Relaxed structures from a DFT study of interstitial Mo in Ge4Se3S (P-1)

They can include metastable forms and reference structures, such as a clean host or a free molecule. Learned potentials proposed many of the starting structures, and made any amorphous part.

A periodic cell (Ge32MoS8Se24), relaxed in r2SCAN+rVV10 with forces of up to 0.14 eV/Å left:
65
Lattice="-11.7588 0.0165 -0.0215 3.5389 -2.9523 -10.8487 -3.7098 -11.5476 0.0072" pbc="T T T"
Ge -1.124 -7.694 -9.578
Ge -11.753 -13.426 -9.53
Ge -5.994 -13.449 -9.51
Ge -6.993 -7.625 -9.454
Ge -3.473 -10.59 -9.44
Ge -9.352 -10.476 -9.416
Ge 1.292 -4.828 -9.419
Se -2.506 -13.795 -9.26
Se -1.271 -5.155 -9.293
Se -6.006 -10.946 -9.16
Se -0.096 -10.905 -9.176
Se -3.625 -8.048 -9.224
Ge -4.551 -4.804 -9.244
Se -9.491 -7.957 -9.141
Se -7.046 -5.122 -8.996
Se -8.394 -13.811 -8.842
S -2.998 -10.928 -7.071
S -10.467 -5.024 -7.05
S -8.943 -10.825 -6.979
Se -0.75 -8.005 -7.044
Se -1.477 -2.367 -7.024
Se -7.65 -2.185 -6.97
Se -6.558 -8.065 -6.937
S -3.978 -5.295 -6.948
Ge -2.703 -13.331 -6.745
Ge -6.572 -10.562 -6.71
Ge -0.645 -10.518 -6.675
Ge -4.005 -7.72 -6.68
Ge -1.277 -4.986 -6.705
Ge -10.054 -7.361 -6.635
Ge -7.638 -4.714 -6.481
Ge -8.985 -13.145 -6.413
Ge -5.415 -4.305 -5.227
Ge -2.528 -1.354 -5.002
Ge -8.966 -1.152 -4.197
Ge -10.26 -9.654 -4.091
Ge -4.367 -9.638 -4.118
Ge -7.917 -6.941 -4.101
Mo -4.603 -2.217 -4.111
Ge -2.148 -6.763 -4.021
Ge 0.382 -3.862 -4.027
Se -4.17 -12.222 -3.914
Se -5.405 -6.507 -3.865
S -8.88 -3.547 -3.866
S -7.882 -9.357 -3.784
S -2.02 -9.272 -3.78
Se -11.351 -6.393 -3.811
S -2.626 -3.807 -3.766
Se -10.25 -12.157 -3.571
Se -5.778 -3.449 -1.955
Se -3.649 -0.794 -1.857
Se -9.494 -0.611 -1.672
Se -4.934 -9.363 -1.633
Se -10.831 -9.266 -1.601
Se -8.337 -6.399 -1.628
Ge -8.314 -3.823 -1.562
Ge -7.448 -9.834 -1.465
Ge -13.373 -9.611 -1.46
Se -2.445 -6.498 -1.502
Se -11.669 -3.564 -1.534
Ge -2.506 -3.89 -1.437
Ge -4.962 -6.789 -1.317
Ge -10.854 -6.721 -1.326
Ge -0.197 -1.068 -1.313
Ge -5.985 -1.131 -0.991

A periodic cell (Ge32MoS8Se24, charge -1, atomic moments summing to 0.8 μB), relaxed in r2SCAN+rVV10 with forces of up to 0.15 eV/Å left:
65
Lattice="-11.7588 0.0165 -0.0215 3.5389 -2.9523 -10.8487 -3.7098 -11.5476 0.0072" pbc="T T T"
Ge -11.685 -13.514 -9.547
Ge -5.814 -13.451 -9.531
Ge -1.137 -7.739 -9.548
Ge -7.034 -7.615 -9.473
Ge -3.389 -10.63 -9.408
Ge -9.26 -10.479 -9.362
Ge 1.178 -4.864 -9.39
Ge -4.689 -4.703 -9.438
Se -2.446 -13.861 -9.259
Se -8.353 -13.676 -9.332
Se -1.383 -5.187 -9.335
Se -7.244 -5.088 -9.277
Se -0.015 -10.99 -9.22
Se -5.898 -10.944 -9.175
Se -3.584 -8.105 -9.131
Se -9.509 -7.916 -9.144
S -2.903 -11.007 -7.06
S -8.88 -10.823 -7.043
Se -0.672 -8.194 -7.032
Se -6.466 -7.978 -6.971
S 1.019 -5.115 -6.951
S -4.777 -4.558 -7.019
Se -1.606 -2.364 -7.035
Se -7.532 -2.243 -7.03
Ge -1.474 -4.964 -6.856
Ge -12.272 -10.664 -6.76
Ge -4.999 -1.885 -6.793
Ge 0.873 -1.856 -6.769
Ge -6.54 -10.492 -6.686
Ge -10.059 -7.446 -6.655
Ge -7.152 -4.754 -6.728
Ge -3.822 -7.731 -6.616
Mo -3.322 -5.671 -5.408
Ge -7.784 -7.004 -4.382
Ge -3.053 -1.211 -4.296
Ge -10.166 -9.774 -4.187
Ge -4.257 -9.658 -4.213
Ge -5.459 -3.985 -4.162
Ge -8.979 -1.207 -4.198
Ge -11.344 -3.971 -4.107
Se -10.164 -12.314 -3.872
Se -4.253 -12.261 -3.912
S -7.774 -9.425 -3.875
Ge -1.849 -6.936 -3.931
S -1.877 -9.314 -3.76
Se -11.164 -6.523 -3.75
Se -5.28 -6.491 -3.798
S -3.115 -3.667 -3.828
S -8.976 -3.602 -3.803
Se -10.66 -9.419 -1.66
Se -8.212 -6.51 -1.726
Se -9.439 -0.689 -1.684
Se -3.54 -0.739 -1.728
Se -4.824 -9.374 -1.65
Se -11.889 -3.557 -1.624
Se -6.013 -3.59 -1.6
Ge -7.35 -9.742 -1.486
Se -2.397 -6.473 -1.477
Ge -13.195 -9.718 -1.4
Ge -8.49 -3.992 -1.42
Ge -2.623 -3.947 -1.39
Ge -6.052 -1.057 -1.369
Ge -0.21 -1.02 -1.407
Ge -10.651 -6.914 -1.244
Ge -4.884 -6.879 -1.226

A periodic cell (Ge32MoS8Se24, charge +1, atomic moments summing to 2.5 μB), relaxed in r2SCAN+rVV10 with forces of up to 0.13 eV/Å left:
65
Lattice="-11.7588 0.0165 -0.0215 3.5389 -2.9523 -10.8487 -3.7098 -11.5476 0.0072" pbc="T T T"
Ge -1.134 -7.688 -9.57
Ge -11.762 -13.421 -9.536
Ge -5.94 -13.435 -9.506
Ge -7.005 -7.625 -9.485
Ge -3.45 -10.581 -9.429
Ge -9.355 -10.483 -9.417
Ge 1.247 -4.813 -9.434
Se -2.512 -13.787 -9.25
Se -1.31 -5.142 -9.285
Ge -4.573 -4.821 -9.292
Se -5.986 -10.94 -9.168
Se -0.091 -10.907 -9.159
Se -3.627 -8.045 -9.218
Se -9.491 -7.963 -9.146
Se -8.382 -13.818 -9.009
Se -7.066 -5.112 -9.048
S -2.999 -10.919 -7.055
S -8.899 -10.871 -6.973
Se -6.554 -8.015 -6.964
Se -0.767 -7.994 -7.036
S -4.025 -5.247 -6.958
S 1.255 -5.03 -7.037
Se -1.561 -2.326 -6.998
Se -7.643 -2.206 -6.962
Ge -2.767 -13.321 -6.742
Ge -6.54 -10.509 -6.734
Ge -0.638 -10.505 -6.666
Ge -4.009 -7.68 -6.68
Ge -10.083 -7.359 -6.651
Ge -1.308 -4.935 -6.69
Ge -8.956 -13.218 -6.595
Ge -7.715 -4.75 -6.56
Ge -5.525 -4.469 -5.234
Ge -6.262 -12.639 -4.966
Ge -9.032 -1.146 -4.155
Ge -10.238 -9.654 -4.101
Ge -4.295 -9.654 -4.101
Ge -7.944 -6.958 -4.103
Ge -2.088 -6.827 -4.02
Ge 0.419 -3.883 -4.029
Mo -4.665 -2.352 -4.01
Se -5.431 -6.561 -3.886
Se -4.136 -12.195 -3.811
S -7.864 -9.362 -3.794
S -1.943 -9.282 -3.76
Se -11.313 -6.416 -3.806
S -2.699 -3.739 -3.805
S -8.892 -3.549 -3.848
Se -10.282 -12.177 -3.645
Se -5.775 -3.498 -1.868
Se -3.597 -0.776 -1.823
Se -10.776 -9.29 -1.607
Se -4.91 -9.324 -1.621
Se -8.322 -6.413 -1.617
Se -9.448 -0.626 -1.616
Ge -7.424 -9.803 -1.454
Se -2.443 -6.477 -1.516
Ge -8.33 -3.847 -1.53
Se -11.688 -3.554 -1.544
Ge -13.306 -9.629 -1.423
Ge -2.497 -3.895 -1.441
Ge -10.828 -6.755 -1.308
Ge -4.951 -6.764 -1.303
Ge -0.158 -1.056 -1.225
Ge -5.925 -1.145 -1.004

A periodic cell (Ge72MoS18Se54, charge -2), relaxed in r2SCAN+rVV10:
145
Lattice="7.2487 8.5952 -10.8559 7.1351 8.7137 10.8612 10.3895 -8.62 10.8881" pbc="T T T"
S 5.468 6.428 -7.048
Se 7.827 9.298 -6.995
Ge 7.847 6.763 -6.673
Ge 10.391 9.485 -6.739
Ge 7.54 4.649 -4.092
Ge 13.409 4.644 -4.056
Ge 10.034 7.604 -4.096
Ge 12.232 10.546 -3.983
Se 8.996 10.737 -3.911
Se 10.061 5.033 -3.842
S 12.386 7.96 -3.759
S 11.769 13.397 -3.789
Se 10.562 2.173 -1.668
Se 4.672 2.217 -1.619
Se 12.996 5.019 -1.584
Se 7.093 5.092 -1.594
Se 9.447 7.978 -1.604
Ge 13.914 1.631 -1.5
Se 11.938 10.743 -1.481
Ge 11.824 13.363 -1.487
Ge 8.048 1.832 -1.431
Ge 2.14 1.891 -1.423
Ge 6.943 7.633 -1.388
Ge 12.79 7.605 -1.434
Ge 9.406 10.546 -1.365
Ge 4.586 4.746 -1.33
Ge 10.478 4.688 -1.342
Ge 6.049 1.078 1.334
Ge 11.844 1.084 1.319
Ge 17.792 1.072 1.408
Ge 8.524 3.922 1.41
Ge 10.903 6.844 1.366
Ge 16.73 6.774 1.419
Ge 15.632 12.591 1.402
Se 11.659 3.632 1.537
Ge 14.229 3.911 1.493
Ge 13.294 9.716 1.482
Se 3.533 0.63 1.61
Se 9.356 0.717 1.595
Se 5.941 3.62 1.594
Se 8.4 6.483 1.636
Se 15.271 0.744 1.661
Se 14.218 6.482 1.65
Se 16.672 9.312 1.716
Se 10.776 9.379 1.698
Se 13.118 12.261 1.676
Se 15.565 15.113 1.71
Se 17.816 3.587 1.85
S 8.886 3.599 3.747
S 4.215 -2.287 3.813
S 9.999 -2.102 3.794
Se 12.23 0.719 3.85
Se 6.374 0.827 3.839
S 3.263 3.337 3.838
S 14.25 3.646 3.813
Se 5.639 6.295 3.842
S 13.724 9.345 3.845
S 7.877 9.352 3.823
Se 17.084 6.421 3.945
Se 11.32 6.464 3.86
Se 16.049 12.241 3.896
Ge 6.633 -1.96 4.059
Ge 12.357 -1.785 4.145
Ge 8.883 1.213 4.106
Ge 14.704 1.326 4.144
Ge 5.739 3.602 4.119
Ge 11.416 3.9 4.075
Ge 8.108 6.928 4.134
Ge 13.812 6.902 4.144
Ge 12.653 12.721 4.146
Ge 16.098 9.701 4.194
Ge 10.238 9.76 4.175
Ge 17.195 3.842 4.326
Ge 19.461 7.007 4.5
Ge 19.387 4.325 5.601
Mo 20.216 6.344 6.733
Ge 15.84 7.512 6.673
Ge 9.895 7.579 6.748
Ge 18.267 10.505 6.701
Ge 12.019 -3.911 6.841
Ge 8.629 -0.952 6.787
Ge 14.491 -0.97 6.83
Ge 10.939 1.843 6.802
Ge 16.858 1.76 6.81
Ge 13.465 4.786 6.773
Ge 7.424 4.877 6.833
Ge 12.341 10.565 6.759
Se 7.544 2.303 7.028
S 15.87 5.099 7.039
Se 12.404 8.029 7.048
S 20.636 10.907 7.031
Se 8.691 -3.518 7.072
Se 14.546 -3.52 7.067
S 16.877 -0.66 7.131
S 11.026 -0.592 7.134
Se 13.482 2.226 7.058
S 9.971 5.19 7.095
S 14.721 10.94 7.075
Se 18.282 7.986 7.307
Se 18.972 5.156 8.974
Se 21.18 7.817 8.963
Se 9.191 -6.458 9.24
Se 12.985 5.129 9.247
Se 15.324 8.025 9.165
Se 9.409 8.086 9.223
Se 11.591 -3.492 9.344
Se 8.088 -0.622 9.255
Se 13.974 -0.627 9.329
Se 10.511 2.292 9.279
Se 16.445 2.259 9.301
Se 7.162 5.137 9.344
Ge 16.459 4.83 9.375
Ge 10.402 4.859 9.417
Ge 11.431 -0.94 9.5
Ge 7.989 1.928 9.505
Ge 6.882 7.667 9.488
Ge 12.844 7.664 9.534
Ge 9.064 -3.915 9.568
Ge 13.922 1.934 9.564
Ge 18.867 7.501 9.904
Ge 20.114 3.986 12.249
Ge 14.258 4.07 12.249
Ge 16.682 6.913 12.248
Ge 15.331 -1.745 12.323
Ge 10.85 6.797 12.318
Ge 22.603 6.914 12.33
Ge 13.065 -4.687 12.408
Ge 11.947 1.044 12.391
Ge 17.75 1.117 12.367
Se 14.139 6.634 12.372
Se 11.752 3.584 12.5
Se 20.067 6.535 12.519
Se 17.592 3.665 12.553
Se 15.254 0.736 12.74
Se 12.889 -2.187 12.915
S 12.343 0.75 14.802
Se 20.524 3.683 14.76
Se 14.519 4.134 14.772
Ge 11.345 4.022 14.992
Ge 17.052 4.228 15.041
Ge 14.703 1.237 15.231
Ge 14.802 -1 16.505
Ge 16.893 1.954 17.622
Se 16.971 -0.583 17.845
S 19.264 2.379 17.965

A periodic cell (Ge72MoS18Se54, charge +4, atomic moments summing to 1.7 μB), relaxed in r2SCAN+rVV10:
145
Lattice="7.2487 8.5952 -10.8559 7.1351 8.7137 10.8612 10.3895 -8.62 10.8881" pbc="T T T"
S 5.477 6.308 -6.884
Mo 9.657 7.841 -6.821
Ge 7.437 6.79 -5.787
Ge 10.363 10.173 -5.792
Ge 10.309 7.336 -4.291
Ge 7.669 4.641 -4.069
Se 10.175 4.929 -3.825
S 12.534 7.893 -3.814
Se 9.525 7.92 -1.979
Se 10.606 2.132 -1.667
Se 7.133 5.098 -1.688
Se 11.896 10.836 -1.723
Se 4.706 2.186 -1.611
Se 13.084 5.007 -1.635
Ge 7.023 7.618 -1.533
Ge 11.742 13.428 -1.468
Ge 13.964 1.809 -1.392
Ge 2.171 1.932 -1.399
Ge 8.082 1.87 -1.435
Ge 9.429 10.405 -1.387
Ge 4.588 4.723 -1.345
Ge 12.946 7.516 -1.309
Ge 10.608 4.63 -1.212
Ge 11.873 1.052 1.323
Ge 10.874 6.812 1.331
Ge 16.728 6.887 1.325
Ge 17.756 1.095 1.42
Ge 8.477 3.873 1.417
Ge 14.355 3.939 1.401
Ge 13.337 9.724 1.417
Ge 5.933 0.973 1.454
Se 8.353 6.45 1.534
Se 10.787 9.36 1.528
Ge 15.718 12.752 1.458
Se 9.358 0.696 1.603
Se 5.939 3.545 1.643
Se 11.821 3.597 1.592
Se 14.209 6.495 1.585
Se 16.622 9.428 1.622
Se 13.184 12.284 1.643
Se 15.252 0.702 1.653
Se 17.706 3.63 1.684
Se 3.414 0.579 1.915
Se 15.656 15.298 1.92
S 7.847 9.333 3.735
S 4.261 -2.314 3.762
S 10.025 -2.231 3.782
Se 12.27 0.723 3.843
S 8.914 3.568 3.779
S 14.745 3.607 3.785
Se 5.427 6.501 3.84
Se 11.259 6.503 3.831
Se 17.115 6.551 3.84
S 13.706 9.356 3.78
Se 10.197 12.231 3.844
Se 6.449 0.687 3.902
Se 16.082 12.291 3.9
Se 18.065 0.833 3.95
S 3.159 3.6 3.973
Ge 7.948 6.919 4.026
Ge 10.235 9.678 4.021
Ge 6.609 -1.853 4.148
Ge 12.381 -1.833 4.142
Ge 8.992 1.136 4.105
Ge 14.774 1.181 4.121
Ge 11.302 3.946 4.092
Ge 5.583 3.981 4.125
Ge 17.118 4.015 4.145
Ge 13.787 6.929 4.085
Ge 19.648 6.919 4.144
Ge 16.099 9.72 4.114
Ge 12.714 12.55 4.126
Ge 16.772 1.866 6.508
Ge 6.296 -4.058 6.691
Ge 8.726 -1.058 6.698
Ge 14.329 -1.091 6.695
Ge 10.991 1.77 6.689
Ge 13.439 4.781 6.699
Ge 7.527 4.852 6.732
Ge 19.341 4.98 6.707
Ge 9.946 7.553 6.656
Ge 15.805 7.572 6.689
Ge 18.341 10.473 6.687
Ge 12.298 10.586 6.74
Ge 12.056 -4.021 6.762
Ge 5.174 1.667 6.781
S 16.811 -0.63 6.943
Se 7.57 2.224 6.946
Se 8.793 -3.598 7.022
Se 14.585 -3.6 7.045
Se 13.493 2.219 6.993
Se 19.294 2.35 6.993
S 9.941 5.155 7.015
S 15.831 5.16 7.029
Se 18.337 7.942 7.035
Se 6.584 8.002 7.017
Se 12.442 8.018 6.967
S 14.732 11.014 6.996
S 11.095 -0.648 7.068
S 21.73 5.179 7.068
S 20.711 10.844 7.074
Se 16.44 2.223 9.078
Se 8.175 -0.664 9.208
Se 14.063 -0.673 9.203
Se 10.508 2.244 9.189
Se 7.029 5.126 9.237
Se 12.924 5.118 9.189
Se 18.814 5.075 9.211
Se 15.348 8.048 9.193
Se 9.416 8.063 9.247
Se 9.243 -6.446 9.278
Se 11.677 -3.546 9.267
Se 21.256 7.976 9.266
Ge 10.403 4.778 9.374
Ge 16.281 4.757 9.397
Ge 9.161 -3.906 9.547
Ge 11.53 -1 9.457
Ge 8.013 1.858 9.509
Ge 13.952 1.864 9.495
Ge 12.852 7.648 9.455
Ge 6.875 7.667 9.521
Ge 18.738 7.607 9.56
Ge 10.546 7.119 11.488
Ge 15.377 -1.823 12.232
Ge 14.29 3.986 12.22
Ge 20.206 3.979 12.236
Ge 11.913 1.107 12.262
Ge 17.789 1.083 12.267
Ge 16.699 6.859 12.267
Ge 12.987 -4.798 12.383
Ge 22.704 6.894 12.383
Se 12.886 -2.241 12.538
Se 15.269 0.727 12.464
Se 11.777 3.63 12.504
Se 17.673 3.63 12.461
Se 14.195 6.516 12.505
Se 20.173 6.506 12.532
S 12.36 0.719 14.635
Se 14.711 3.64 14.717
Ge 14.757 1.085 14.955
Ge 11.362 3.997 15.003
Ge 17.241 4.053 14.958
Ge 14.446 -0.978 17.616
Ge 16.899 1.935 17.642
S 19.287 2.28 17.978

A periodic cell (Ge72MoS18Se54, charge +2, atomic moments summing to 1.7 μB), relaxed in r2SCAN+rVV10:
145
Lattice="7.2487 8.5952 -10.8559 7.1351 8.7137 10.8612 10.3895 -8.62 10.8881" pbc="T T T"
S 5.505 6.407 -7.049
Ge 10.103 9.984 -6.953
Ge 7.889 6.725 -6.738
Mo 11.126 11.709 -5.313
Ge 7.528 4.672 -4.108
Ge 10.046 7.66 -4.097
Se 10.07 5.121 -3.847
Ge 12.541 10.291 -3.77
S 12.474 7.969 -3.698
Se 4.666 2.217 -1.618
Se 10.553 2.221 -1.635
Se 13.009 5.029 -1.615
Se 7.094 5.122 -1.618
Se 9.482 7.988 -1.627
Ge 2.134 1.883 -1.457
Ge 6.938 7.669 -1.451
Ge 13.939 1.787 -1.44
Ge 8.031 1.879 -1.425
Ge 4.568 4.758 -1.385
Se 11.971 10.81 -1.42
Ge 11.775 13.362 -1.351
Ge 10.483 4.743 -1.346
Ge 12.931 7.543 -1.294
Ge 9.442 10.488 -1.262
Ge 11.856 1.099 1.344
Ge 17.705 1.1 1.294
Ge 6.043 1.042 1.407
Ge 14.249 3.926 1.439
Ge 10.875 6.844 1.373
Ge 16.702 6.823 1.377
Ge 15.641 12.59 1.382
Ge 8.54 3.938 1.456
Ge 13.302 9.693 1.496
Se 9.364 0.689 1.64
Se 15.241 0.676 1.643
Se 3.494 0.761 1.625
Se 11.691 3.627 1.643
Se 17.508 3.624 1.557
Se 8.354 6.475 1.614
Se 15.543 15.132 1.639
Se 5.941 3.6 1.65
Se 14.183 6.475 1.653
Se 10.77 9.372 1.674
Se 16.627 9.363 1.666
Se 13.131 12.241 1.675
S 4.112 -2.159 3.841
S 9.993 -2.212 3.823
S 8.839 3.569 3.841
S 14.624 3.588 3.781
S 19.934 3.737 3.772
Se 5.428 6.49 3.814
S 7.853 9.338 3.804
Se 6.442 0.708 3.888
Se 12.269 0.731 3.859
Se 18.155 0.685 3.861
Se 11.239 6.507 3.882
Se 17.111 6.483 3.88
S 13.719 9.338 3.859
Se 16.034 12.276 3.889
Ge 5.527 4.061 3.972
Ge 6.515 -1.839 4.137
Ge 8.958 1.125 4.133
Ge 14.76 1.201 4.135
Ge 17.118 3.914 4.111
Ge 7.986 6.935 4.104
Ge 12.376 -1.819 4.153
Ge 11.265 3.953 4.155
Ge 13.772 6.909 4.162
Ge 10.237 9.74 4.16
Ge 16.103 9.72 4.169
Ge 12.683 12.693 4.161
Ge 18.553 12.707 4.164
Ge 6.198 -3.986 6.727
Ge 12.046 -3.964 6.74
Ge 8.684 -1.022 6.75
Ge 14.528 -1.001 6.732
Ge 11.015 1.789 6.746
Ge 16.847 1.782 6.665
Ge 13.429 4.784 6.747
Ge 18.23 10.567 6.739
Ge 7.554 4.745 6.751
Ge 9.88 7.586 6.752
Ge 15.748 7.601 6.752
Ge 12.348 10.568 6.754
Ge 19.121 4.907 6.871
Se 8.72 -3.579 7.005
Se 14.577 -3.552 7.008
Se 13.539 2.226 7.016
Se 12.405 8.007 7.025
Se 18.276 8.018 7.03
S 11.069 -0.632 7.069
S 16.928 -0.621 7.055
Se 7.703 2.168 7.115
Se 19.433 2.339 7.07
S 21.594 5.049 7.087
S 9.924 5.145 7.075
S 15.811 5.175 7.081
S 20.623 10.899 7.052
S 14.735 10.959 7.075
Se 21.228 7.953 9.15
Se 9.201 -6.454 9.211
Se 11.618 -3.527 9.244
Se 14.029 -0.653 9.23
Se 16.48 2.257 9.191
Se 7.009 5.122 9.234
Se 12.899 5.136 9.239
Se 9.432 8.042 9.239
Se 15.328 8.044 9.243
Se 8.194 -0.709 9.273
Se 10.618 2.239 9.263
Se 18.734 5.169 9.341
Ge 11.49 -0.978 9.444
Ge 10.386 4.786 9.447
Ge 9.102 -3.91 9.518
Ge 13.972 1.876 9.523
Ge 16.206 4.789 9.456
Ge 6.917 7.674 9.499
Ge 12.814 7.673 9.522
Ge 18.709 7.711 9.535
Ge 8.149 1.816 9.65
Ge 12.805 -4.571 12.223
Ge 15.316 -1.746 12.163
Ge 14.236 4.008 12.219
Ge 11.893 1.136 12.308
Ge 17.799 1.088 12.325
Ge 20.138 4.003 12.263
Ge 10.809 6.872 12.346
Ge 16.694 6.857 12.316
Ge 22.573 6.851 12.333
Se 12.786 -2.029 12.449
Se 15.274 0.756 12.538
Se 17.628 3.626 12.52
Se 11.723 3.691 12.519
Se 14.172 6.535 12.513
Se 20.051 6.536 12.528
S 12.315 0.768 14.679
Se 14.659 3.663 14.729
Se 20.545 3.669 14.757
Ge 12.376 -1.68 14.954
Ge 14.687 1.131 15.026
Ge 17.189 4.076 15.01
Ge 14.455 -1.026 17.496
Ge 16.879 1.935 17.58
Se 16.945 -0.637 17.866
S 19.257 2.322 17.919

A periodic cell (Ge72MoS18Se54), relaxed in r2SCAN+rVV10:
145
Lattice="7.2487 8.5952 -10.8559 7.1351 8.7137 10.8612 10.3895 -8.62 10.8881" pbc="T T T"
S 5.504 6.413 -7.043
Se 7.89 9.329 -7.022
Ge 7.892 6.76 -6.743
Mo 10.975 11.631 -5.39
Ge 7.52 4.694 -4.107
Ge 10.056 7.681 -4.142
Se 10.062 5.134 -3.855
Ge 12.464 10.338 -3.905
S 12.465 7.985 -3.738
Se 9.486 7.999 -1.652
Se 4.648 2.227 -1.606
Se 10.531 2.241 -1.641
Se 7.074 5.142 -1.621
Se 12.984 5.07 -1.622
Ge 6.943 7.69 -1.458
Se 11.931 10.834 -1.476
Ge 13.924 1.804 -1.426
Ge 2.113 1.896 -1.443
Ge 8.01 1.902 -1.427
Ge 4.551 4.773 -1.363
Ge 10.46 4.77 -1.355
Ge 11.724 13.364 -1.4
Ge 12.895 7.59 -1.345
Ge 9.429 10.496 -1.257
Ge 11.906 1.11 1.337
Ge 17.771 1.098 1.349
Ge 6.094 1.033 1.377
Ge 10.857 6.844 1.388
Ge 16.712 6.827 1.423
Ge 15.627 12.592 1.384
Ge 8.551 3.921 1.478
Ge 14.271 3.906 1.489
Ge 13.272 9.698 1.493
Se 9.418 0.688 1.606
Se 11.693 3.638 1.621
Se 17.512 3.632 1.599
Se 8.345 6.465 1.621
Se 14.188 6.468 1.645
Se 15.553 15.134 1.639
Se 3.568 0.694 1.675
Se 15.298 0.685 1.671
Se 5.974 3.581 1.658
Se 10.736 9.379 1.682
Se 16.608 9.375 1.653
Se 13.117 12.248 1.676
S 4.149 -2.175 3.827
S 9.989 -2.201 3.812
Se 6.539 0.655 3.844
S 8.884 3.541 3.835
S 14.588 3.609 3.805
Se 5.393 6.454 3.809
S 7.819 9.339 3.811
Se 12.291 0.736 3.854
Se 11.238 6.504 3.886
Se 17.099 6.511 3.921
S 13.705 9.34 3.85
Se 16.045 12.271 3.879
Ge 3.103 1.293 3.981
Ge 5.322 3.931 3.965
S 19.825 4.268 3.969
Ge 6.562 -1.871 4.099
Ge 9.023 1.094 4.102
Ge 11.294 3.938 4.132
Ge 19.651 6.799 4.135
Ge 7.912 6.917 4.102
Ge 13.77 6.901 4.139
Ge 16.099 9.717 4.147
Ge 12.374 -1.805 4.154
Ge 14.783 1.263 4.152
Ge 17.297 3.955 4.152
Ge 10.199 9.737 4.163
Ge 12.673 12.698 4.159
Ge 6.174 -3.965 6.732
Ge 8.661 -1.002 6.743
Ge 14.518 -0.986 6.72
Ge 10.985 1.813 6.729
Ge 16.827 1.808 6.666
Ge 7.506 4.751 6.731
Ge 13.417 4.804 6.723
Ge 15.735 7.62 6.745
Ge 18.209 10.59 6.73
Ge 12.03 -3.951 6.76
Ge 9.835 7.61 6.754
Ge 12.314 10.591 6.762
Ge 19.121 4.883 6.908
Se 8.702 -3.559 7.01
Se 14.564 -3.54 7.022
Se 13.503 2.245 7.019
Se 12.364 8.032 7.025
Se 18.252 8.049 7.049
S 11.046 -0.613 7.061
S 16.911 -0.61 7.052
Se 7.653 2.179 7.075
Se 19.348 2.365 7.105
S 21.529 5.029 7.07
S 9.88 5.168 7.057
S 15.784 5.196 7.099
S 20.6 10.924 7.066
S 14.703 10.978 7.074
Se 9.191 -6.446 9.215
Se 14.011 -0.636 9.216
Se 10.562 2.265 9.239
Se 16.425 2.285 9.197
Se 6.973 5.124 9.216
Se 12.854 5.155 9.213
Se 21.19 7.981 9.16
Se 9.395 8.056 9.248
Se 15.293 8.069 9.237
Se 11.605 -3.516 9.259
Se 8.166 -0.686 9.256
Ge 11.475 -0.961 9.44
Ge 10.34 4.808 9.424
Se 18.676 5.215 9.391
Ge 9.088 -3.9 9.519
Ge 13.93 1.895 9.528
Ge 16.162 4.816 9.474
Ge 6.877 7.674 9.488
Ge 12.781 7.69 9.516
Ge 8.086 1.847 9.593
Ge 18.676 7.752 9.553
Ge 15.284 -1.725 12.193
Ge 14.222 4.019 12.183
Ge 17.759 1.089 12.339
Ge 11.888 1.182 12.341
Ge 20.133 4.01 12.261
Ge 10.837 6.82 12.336
Ge 16.715 6.859 12.298
Ge 22.584 6.865 12.344
Se 12.747 -1.943 12.435
Se 11.693 3.766 12.448
Ge 12.788 -4.512 12.461
Se 15.238 0.778 12.541
Se 17.619 3.632 12.522
Se 14.186 6.541 12.469
Se 20.056 6.548 12.538
S 12.245 0.94 14.664
Se 14.65 3.707 14.701
Se 20.532 3.672 14.761
Ge 14.578 1.168 15.022
Ge 11.338 4.072 14.96
Ge 17.17 4.086 15.006
Ge 14.39 -1.076 17.477
Ge 16.848 1.931 17.582
Se 16.905 -0.635 17.862
S 19.231 2.332 17.934
